Calculated properties

SnO2 (P42/mnm) with Ta on 4.17% of the Sn sites (1.1×10²¹ cm⁻³), periodic array of neutral dopants, at the undoped r2SCAN lattice, no spin-orbit coupling by HSE06 on r2SCAN geometries (remark: this method missed its lab check) => optical effective mass along c (undoped host with as many electrons in rigid bands) 0.338 m_e, optical effective mass perpendicular to c (undoped host with as many electrons in rigid bands) 0.416 m_e